First-principles data

DFT (r2SCAN) predicts that an In atom (bonded to 6 O; 3.10 Å from the defect) at interstitial H (charge +1; as a hydroxyl; nearest metals Ga at 2.4 Å, Zn at 2.5 Å, In at 2.7 Å, Ga at 2.8 Å and In at 3.1 Å) in amorphous InGaZnO4 (remark: such values missed their lab check, which had only other elements; a learned potential made the glass) has a quadrupole coupling C_Q of ¹¹⁵In of -239 MHz and a field-gradient asymmetry η of 0.79. PBEsol ΔSCF on r2SCAN+rVV10 geometries gives a Zr atom (bonded to 3 N and 5 C) of intact adsorbed ZrCp(NMe2)3 on hydroxylated (-111) surface of monoclinic HfO₂ with 2.3 terminal and 2.3 bridging OH groups per nm² (adsorbed at a surface density of 0.76 × 10¹⁴ per cm²) (remark: its lab check passed, but had no case like this; its calibration, in a metal, may not carry over; less sure for a transition metal in a compound) a core-level Zr 3d5/2 binding energy (from the vacuum level of the adsorbate-free surface, calibrated to one measured line) of 185.88 eV. RPBE//rev-vdW-DF2 gives the reaction Ni(CO)4* → Ni(CO)3* + CO* on Al/Ni-terminated NiAl(110) precovered with 2.1 C2H5 per nm² (0.94 nm² of surface per periodic cell) (remark: no saddle was found on the path; the top lies below the separated reactants or products) an energy of the proposed path's top relative to the gas-phase reactant of 0.08 eV. DFT (r2SCAN) gives an In atom (bonded to 5 O; 3.48 Å from the defect) at an O vacancy (charge +2; the missing O was bonded to 2 In and 1 Ga; nearest metals In at 2.5 Å, In at 2.6 Å, Ga at 2.9 Å, Ga at 3.1 Å and In at 3.5 Å) in amorphous In-Ga oxide (In:Ga = 3:1) (remark: not checked against measurements; a learned potential made the glass; without the cell's charged background, about 0.2 eV higher per unit of positive charge; with the core hole its sign may differ) an initial-state In 1s binding-energy shift (relative to its element's mean in the defect-free film) of 0.19 eV and an initial-state In 1s binding-energy shift (relative to the same atom without the defect) of 0.21 eV. DFT (r2SCAN) gives amorphous La₂O₃ with one added Na atom (charge: +1, configurational average over supercells) (remark: a learned potential made the glass) a Bader charge of Na (at the transition state of migration) of 0.85 e, a net spin moment (at the transition state of migration) of 0 μB, a distance from Na to its nearest atom (at the transition state of migration) of 2.12 Å and a strain energy of the glass (at the transition state of migration) of 1.55 eV. RPBE ΔSCF on r2SCAN+rVV10 geometries gives a C atom (bonded to 3 H and C; 1.6 Å above the adsorbate-free surface's top heavy atom) of intact adsorbed C2H6 on (2×2)-O_hcp/Ru(0001) at θ_O = 0.25 (adsorbed at a surface density of 0.99 × 10¹⁴ per cm²) a core-level C 1s binding energy (from the Fermi level, calibrated to one measured line) of 284.12 eV. RPBE predicts that the Si adatom on Si-terminated C49 ZrSi2(021) (ideal cut) (remark: not checked against measurements; another, rearranged cut of this plane is lower; this ideal face wouldn't be stable in equilibrium) has an effective formation energy (against the bulk, stoichiometric crystal at 300 °C) of -0.47 eV. PBEsol on HSE06 geometries gives interstitial H (charge +1; 0.9 Å into the Si from the interface; nearest its centre are H at 0.0 Å, Si at 1.5 Å and O at 2.4 Å) in a stack of Si₄O₅N₂ on (001)-oriented Si (remark: atoms' shifts narrowly missed their lab check; one small model of the interface) an initial-state Si 2p binding-energy shift caused by the defect (one atom 3.3 Å from the defect's centre) of 0.43 eV, an initial-state N 1s binding-energy shift caused by the defect (one atom 3.3 Å from the defect's centre) of 0.21 eV, an initial-state Si 2p binding-energy shift caused by the defect (one atom 3.8 Å from the defect's centre) of 0.29 eV and an initial-state Si 2p binding-energy shift caused by the defect (one atom 3.9 Å from the defect's centre) of 0.29 eV. transition-state theory on ωB97M-V//PBE0-D3(BJ) gives the gas-phase reaction Cu(acac)2 + H2 → CuH(acac) + Hacac (acac: acetylacetonato) (remark: not checked against measurements; the saddle lies below the separated products; oxidative addition wasn't searched) a log10 of the rate per molecule in s⁻¹ under 100 Pa of the co-reactant (200 °C) of -10.0, a log10 of the rate per molecule in s⁻¹ under 100 Pa of the co-reactant (300 °C) of -7.4 and a log10 of the rate per molecule in s⁻¹ under 100 Pa of the co-reactant (400 °C) of -5.6. r2SCAN+rVV10 gives tetrakis(dimethylamido)zirconium adsorbed on a full inhibitor layer of bis(dimethylamino)dimethylsilane (bound by SiMe2(NMe2)2 → SiC4H12N* + C2H6N*; 1.3 per nm²), less one molecule per cell, on bare W(110) (1.48 nm² cell) (remark: its electronic state is in doubt) a shortest distance from the molecule's Zr to the surface's W of 3.20 Å, a shortest distance from the molecule's N to the surface's W of 2.23 Å, a height of the precursor's Zr above the undisturbed layer's top heavy atom of -0.7 Å and a net Bader charge of the adsorbed molecule of -0.26 e. ωB97M(2)//PBE0-D3(BJ) gives the gas-phase reaction AlH2(hfac) → Al(hfac) + H2 (hfac: hexafluoroacetylacetonate) (remark: not checked against measurements) a reaction enthalpy at 298 K of 128.4 kJ/mol. PBEsol (partly with r2SCAN force constants) + T-matrix and Boltzmann transport gives the point defect N_O in argutite (GeO₂) (neutral charge state, 1 unpaired electron, defect concentration 1 × 10²⁰ cm⁻³) (remark: the same calculation in r2SCAN missed its lab check; leaves out scattering by the defect's spin or reorientation) a mean phonon-defect scattering rate from the mass change alone (1.5 THz) of 0.00014 ns⁻¹, a mean phonon-defect scattering rate from the mass change alone (2 THz) of 0.00043 ns⁻¹, a mean phonon-defect scattering rate from the mass change alone (3 THz) of 0.0019 ns⁻¹, a mean phonon-defect scattering rate from the mass change alone (4 THz) of 0.0053 ns⁻¹, a mean phonon-defect scattering rate from the mass change alone (6 THz) of 0.083 ns⁻¹ and a mean phonon-defect scattering rate from the mass change alone (8 THz) of 0.58 ns⁻¹. RPBE//rev-vdW-DF2 gives SiF₂I₂* dissociation to SiF₂I* + I* over the Ru/Si-terminated CsCl-type RuSi(110) slab (remark: it probably has a faster way to split) an energy of the transition state relative to the gas-phase reactant of 0.54 eV. r2SCAN molecular dynamics predicts that one impact of a neutral 5 eV F atom on bare Mo(110) (incident along the normal, aimed at a point 0.1 Å from the highest Mo atom, on a line that passes 0.10 Å from Mo at the top and 1.47 Å from Mo 2.1 Å below the top, slab at 0 K, at the moment of the greatest force on the projectile) (remark: one trajectory, not a mean) has a force on the projectile of 48.4 eV/Å, a distance from the projectile to the nearest Mo atom of 1.37 Å and a depth of the projectile (below the host's highest atom, negative above it) of -1.37 Å. ωB97M-V//ωB97X-D3(BJ) predicts that the gas-phase dissociation V(O)Me2⁺ → V(O)Me⁺ + CH3 (remark: not checked against measurements) has a dissociation energy at 0 K of 2.08 eV. HISS predicts that O interstitial near the SiO₂/Si₃N₄ interface (2.9 Å into the amorphous Si3N4 from interface 1, bonded to 2 Si at charge +1, bonded to 2 Si at charge -2, Fermi level at the VBM of amorphous Si3N4, against O2 molecules) (remark: one site in one model; includes a wider rearrangement of the stack; not converged with the cell's size; not checked against measurements) has a formation energy (charge -1) of 0.12 eV. RPBE gives the Ti adatom on Si/Ti-terminated FeB-type TiSi(110) (ideal cut) (remark: the same calculation in r2SCAN missed its lab check on pure metals' adatoms; uses lower magnetic states in which it wasn't relaxed; another, rearranged cut of this plane is lower; this ideal face wouldn't be stable in equilibrium) a migration barrier (along [001]) of 1.35 eV and an activation energy of diffusion, formation plus migration (along [001], stoichiometric crystal at 300 °C) of 2.26 eV. r2SCAN-D4//ωB97X-D3(BJ) gives the gas-phase ligand exchange Ir(CH2CHCH2)(CO)3 + BH3 → IrH(CO)3 + BH2CH2CHCH2 (remark: not checked against measurements) a reaction enthalpy at 298 K of -7.9 kJ/mol. HSE06 on r2SCAN+rVV10 geometries predicts that t-phase HfO₂ (P42/nmc) with 3.12% Ca (cation-site basis) and 1.56% compensating O vacancies (O-site basis) (-3% biaxial strain relative to the polar phase's (001) plane, lowest-energy orientation for this phase, one Hf₃₁CaO₆₃ SQS cell) (remark: not checked against measurements) has a computed band gap (counting any defect levels) of 5.68 eV. transition-state theory on rev-vdW-DF2//r2SCAN+rVV10 gives the reaction O-H* + RuCpEt(CO)2 → O-Ru(C5H5)(CO)2* + C2H6 (RuCpEt(CO)2 = dicarbonyl(cyclopentadienyl)(ethyl)ruthenium) on amorphous TiO₂ surface with an OH density of 4.1 nm⁻² (lateral cell area 1.46 nm², under 10 Pa of gas) (remark: this method missed its lab check on sticking probabilities; one patch of a glass that a learned potential made) a log10 of the net rate per site in s⁻¹, ignoring competing reactions (150 °C) of -3.7, a log10 of the net rate per site in s⁻¹, ignoring competing reactions (250 °C) of -3.3, a log10 of the net rate per site in s⁻¹, ignoring competing reactions (350 °C) of -3.0 and a log10 of the net rate per site in s⁻¹, ignoring competing reactions (450 °C) of -2.8. HISS predicts that interstitial H in a non-crystalline In-Ga-Zn mixed oxide (In:Ga:Zn = 5:1:6 by moles of metal) (remark: a learned potential made the glass; not checked against measurements) has a standard deviation over sites of the transition level (+1/-1, counting only the hydride at -1) of 0.18 eV. RPA+rSE@PBEsol//r2SCAN+rVV10 predicts that CO on the hydroxylated (0001) face of alpha-phase Al₂O₃ bearing 15.3 bridging OH nm⁻² (molecular adsorption, coverage 0.73 nm⁻²) (remark: not checked against measurements; probably bound too strongly, as single excitations are large) has an adsorption energy (negative if bound) of -0.20 eV. rev-vdW-DF2 predicts that NH* + O* → OH* + N* on the mixed aluminum–scandium-terminated (111) surface of Al₃Sc (remark: not checked against measurements) has a reaction energy (each species adsorbed separately) of 1.52 eV. RPBE on rescaled r2SCAN geometries gives a free-standing (112) slab, 1.12 nm thick, of TaAs (space group I4₁md, tetragonal) (10 atomic layers thick, inequivalent surfaces, Ta termination on top) (remark: functionals differ widely on its moments) a largest atomic magnetic moment of 0.51 μB, a lowest atomic magnetic moment (negative if opposed to the largest) of -0.01 μB and a net sum of the atomic magnetic moments (per 20-atom cell) of 1.76 μB.